Ru(cyclo[C(CH(CH2)(CH3))CHCHC(CH3)CHCH]) adsorbed on Ru(10-15); rev-vdW-DF2; shortest bond from adsorbate Ru to surface Ru 2.46 Å; shortest bond from adsorbate C to surface Ru 2.10 Å; longest C-C bond length within the adsorbate 1.54 Å; longest Ru-C bond length within the adsorbate 2.31 Å